Si–O bond cleavage by aqueous HF₂⁻ in the low-k organosilicate cluster model Si(CH₃)(OH)₂-OSiH₃, 3 extra explicit H2O, [etchant] = 1 M, associative pathway by B3LYP-D4/C-PCM (remark: this method missed its lab check) => Gibbs energy rise at 25 °C (between the two points that set ωB97M-V's barrier) 66.4 kJ/mol
molybdenum (space group Im-3m), impurity-diffusion jump of one silver atom into a neighboring molybdenum vacancy, jump vector (0.5, 0.5, 0.5) in fractional coordinates, jump length 2.73 Å by RPBE + a wind-force scattering model (remark: the same calculation in r2SCAN missed its lab check; its sign is often wrong in transition metals) => electron-wind coefficient K, the wind's effective charge times the resistivity (negative if pushed along the electron flow) (current along the jump) -51 μΩ cm
Al substituting for Co at the coincidence interface of Si-terminated CoSi2(111) with N-terminated WC-type TaN(0001), Γ = 1/0.86 atoms/nm², 7:12 interface supercell, twisted by 10.9°, TaN lattice strained -2.2% and -2.2% by DFT-PBEsol (remark: the same calculation in r2SCAN missed its lab check; an idealized interface, with no sites tried inside the TaN; a lower structure may exist; the clean interface may be only metastable; the conductor would break within itself first; the fracture surfaces are metastable) => Rice-Wang change in the work of separation per solute atom (negative if embrittling) (solute on the CoSi2 fracture surface) 0.52 eV
substitutional Sb impurity at a lattice site 4.6 Å beneath the (110) surface of Ta by r2SCAN+rVV10 on rescaled rev-vdW-DF2 geometries (remark: the same calculation in rev-vdW-DF2 missed its lab check on pure metals) => substitution energy (Sb taken from gaseous SbH3 minus 3/2 H2, Ta returned to solid Ta) -1.85 eV
Ti(CH2)(CH3)Cp2 adsorbed on Si-terminated C49-TiSi2(021) (axes a < c < b) by rev-vdW-DF2 => shortest bond from adsorbate C to surface Si 1.88 Å, shortest bond from adsorbate C to surface Ti 2.50 Å, longest Ti-C bond length within the adsorbate 2.43 Å, longest C-C bond length within the adsorbate 1.43 Å
F in place of O at the 180° domain wall on (100) in polar orthorhombic (Pca21) Hf0.5Zr0.5O2, with the tetragonal pattern reversed and the polar layers in register, cations ordered in planes that alternate along c, charge +1, defect at (0.25, 0.75, 0.25) of the non-polar parent's cell, 3-fold O site, one defect per 51 Å² of wall, wall moving with oxygen crossing the cation plane by LDA on r2SCAN+rVV10 geometries (remark: not checked against measurements) => barrier for the same area of wall without the defect 0.138 eV
dried non-crystalline SiO₂ featuring exposed, strained Si sites and free OH groups at an areal density of 1.4 nm⁻², reaction O-H* + AsH3 → O-AsH2* + H2, slab cell with a surface area of 1.45 nm² by HSE06-D3(BJ)//r2SCAN+rVV10 (remark: not checked against measurements; one patch of a glass that a learned potential made; the slab has a lower form) => reaction energy (from the separated reactants to the adsorbed products) 0.18 eV, reaction energy (from the separated reactants to the separated products) 0.23 eV, desorption energy of the gaseous product 0.05 eV
a-InGaZnO₄ (low density, 4.75 g/cc), In atom (neighbours O at 2.11, 2.11, 2.12 and 2.13 Å; H at 1.89 Å; nearest metal Zn at 3.09 Å; 1.89 Å from the defect) at an O vacancy holding one H (charge 0; as H on metal; the missing O was bonded to 2 In and 1 Ga; nearest metals Ga at 1.7 Å, In at 1.9 Å, Ga at 3.3 Å, In at 3.4 Å and Zn at 3.7 Å) by LAK on r2SCAN geometries (remark: a learned potential made the glass; this form is never the stable one in HSE06) => net s spin on the atom (in its PAW sphere) 0.003 electrons, net p spin on the atom (in its PAW sphere) 0.004 electrons, net d spin on the atom (in its PAW sphere) 0.001 electrons
Ir(111), with a quarter layer of O in fcc hollows (2×2), band of the symmetric Ir-O stretch of O bonded to three Ir (4 modes per cell), A_cell = 1.0 nm² by r2SCAN+rVV10 => mean length of the stretching bonds 2.036 Å, Cartesian force constant between the bond's two atoms (along the bond) 9.2 eV/Å²
single Sb atom on freestanding 1H-phase MoTe₂ monolayer with two Te vacancies on opposite faces at nearest sites, landing site, 61 atoms in the sheet supercell by HSE06+rVV10 on r2SCAN+rVV10 geometries => highest filled level relative to the vacuum (on the atom's side) -5.22 eV, lowest empty level relative to the vacuum (on the atom's side) -4.75 eV
aqueous cleavage of the Ge-O bond of Ge(OH)3-OSiH3 (a cluster model of SiGe's oxide) by HF2⁻ with NH4⁺, 3 extra explicit H2O, [preassociated etchant] = 1 M, associative mechanism by ωB97M-V/SMD//B3LYP-D4 (remark: this method missed its lab check; the vibrations don't confirm a saddle) => Gibbs energy barrier at 25 °C (largest rise from the reactants or any minimum reached first) 28.6 kJ/mol, log10 of the Eyring rate per bond in s⁻¹ (25 °C, 1 mol/L of preassociated etchant) 7.8
isolated neutral Si–Bi atom pair, lowest-energy state found, separate α and β spatial orbitals by scalar-relativistic r2SCAN => expectation value of S² (2 Å apart) 0.76, expectation value of S² (2.2 Å apart) 0.76
Ru(0001) bearing 6.0 terrace Cl per nm², etch step *RuOCl + *Cl → RuOCl2(g) (the Ru is an adatom, and takes Cl from the terrace), A = 1.01 nm² per surface cell by transition-state theory on r2SCAN+rVV10 (remark: not checked against measurements; a higher saddle may lie on the way; the products lie above the transition state; the saddle may be that of another motion) => log10 of the rate constant of crossing the barrier in s⁻¹ (25 °C) 6.7, log10 of the rate constant of crossing the barrier in s⁻¹ (250 °C) 9.0, log10 of the rate constant of crossing the barrier in s⁻¹ (600 °C) 10.2
gas-phase reaction MgCp2(AsH3) → MgCp2 + AsH3 by CCSD(T)//PBE0-D3(BJ) (remark: not checked against measurements; a ligand is only loosely held) => bond dissociation enthalpy at 298 K 8.3 kJ/mol
one H2 molecule on free-standing graphene with a six-atom hole (one ring) whose 6 rim atoms are replaced by N, in its physisorption well by r2SCAN+rVV10 (remark: the molecule can also react with the sheet) => distance of its centre of mass from the sheet's mid-plane 1.96 Å, lateral distance of its centre of mass from the defect's centre 0.08 Å, acute angle between the molecule's axis and the sheet's normal 5 degrees, Bader charge of the molecule 0.00 e, shortest distance from the molecule's H to the sheet's N 3.20 Å, H-H bond length in the molecule 0.746 Å
amorphous In-Zn-O with In:Zn = 1:1, O atom (bonded to 1 In and 3 Zn; 3.32 Å from the defect) at interstitial H (charge +1; as a hydroxyl; nearest metals Zn at 2.2 Å, Zn at 2.3 Å, In at 2.4 Å, Zn at 2.8 Å and In at 2.9 Å) by LAK on r2SCAN geometries (remark: such values missed their lab check; a learned potential made the glass) => quadrupole coupling C_Q of ¹⁷O -1.60 MHz
free-standing defect-free H-phase WSe₂ monolayer with one Pd adatom, at 2% biaxial tensile strain by HSE06+rVV10 on r2SCAN+rVV10 geometries (remark: the same calculation in r2SCAN+rVV10 missed its lab check) => binding energy (at its deepest site, against the free atom, positive if bound) 2.02 eV, energy relative to the free atom (at the transition state for passing through) 1.09 eV
Th at the coincidence interface between Ir(111) and bcc Ta(110), Γ = 1/0.77 atoms/nm², 6:5 interface supercell, twisted by 19.5°, Ta lattice strained 0.8% and -1.3% by DFT-r2SCAN (remark: this method missed its lab check; an idealized interface, with no sites tried inside the Ta; the conductor would break within itself first) => Rice-Wang change in the work of separation per solute atom (negative if embrittling) (solute on the Ir fracture surface) -3.74 eV, change in the work of separation per area (solute on the Ir fracture surface) -0.78 J/m²
gaseous ZnMe2(NHMe2) by PBE0-D3(BJ) => dipole moment 3.54 D, HOMO energy -6.48 eV, theoretical HOMO-LUMO gap 6.06 eV, zero-point energy 432.8 kJ/mol, standard entropy at 298 K 441 J/(mol K), harmonic wavenumber of the strongest infrared band 3006 cm-1
dissociation of adsorbed MoO(OH) into MoO₂* and H* on Si-terminated Mo₅Si₃(110) by rev-vdW-DF2 => O-H distance in the transition state (breaking bond) 1.28 Å, magnitude of the transition state's imaginary frequency (rigid slab) 1308 cm-1, net Bader charge on the adsorbate in the transition state -0.80 e, zero-point correction to the forward barrier -0.16 eV
third transition state in the aqueous cleavage of the B-O bond of B(OH)2-OSi(OH)3 (a cluster model of borosilicate glass) by two HF, 3 further explicit waters, etchant at 1 mol/L, its parts already together, associative path; at this point: B-O breaks and 3 H transfers by B3LYP-D4/C-PCM => B-O distance (bond to the leaving group) 1.972 Å, magnitude of the imaginary frequency 203 cm-1
amorphous carbon-doped silicon oxide (SiCOH) with a methyl/Si molar ratio of unity (represented by Si₂₂C₂₂O₃₃H₆₆), reaction Si-O + H2O → Si-OH + H-O of one molecule with one Si-O bond, scission of one 1.62 Å bond chosen for its low-lying transition state, with 3 O and 1 C around the attacked silicon and 2 Si subtending 152° at the leaving oxygen by PBE0-D3(BJ) on r2SCAN+rVV10 geometries (remark: the same calculation in r2SCAN+rVV10 missed its lab check on reaction energies; the glass is a bond-switching model) => reaction energy (from the free gas and the empty glass, negative if favourable) 0.06 eV
non-crystalline In–Ga–Zn oxide with [In]:[Ga]:[Zn] = 1:1:2, O atom (neighbours Zn at 1.81 Å (which has 3 O), Zn at 1.97 Å (4 O), In at 2.08 Å (4 O); 3.97 Å from the defect) at an O vacancy holding one H (charge 0; as H on metal; the missing O was bonded to 3 In and 1 Zn; nearest metals Zn at 1.9 Å, In at 2.2 Å, In at 2.8 Å, In at 3.4 Å and Zn at 3.8 Å) by DFT-r2SCAN (remark: not checked against measurements; a learned potential made the glass; this form is never the stable one in HSE06) => isotropic ¹⁷O hyperfine coupling -50.5 MHz, principal ¹⁷O hyperfine value (smallest in size) -28.3 MHz, principal ¹⁷O hyperfine value (middle in size) -28.6 MHz, principal ¹⁷O hyperfine value (largest in size) -94.4 MHz
gas-phase dissociative ionization e⁻ + SrCp → Sr⁺ + Cp + 2 e⁻ by PBE0-D3(BJ)//ωB97X-D3(BJ) (remark: not checked against measurements) => thermochemical threshold energy at 0 K 8.67 eV